- Al₂PSb (space group Pmc2₁), +1.2% uniaxial strain along [001]: HSE theoretical direct gap Eg,dir 1.485 eV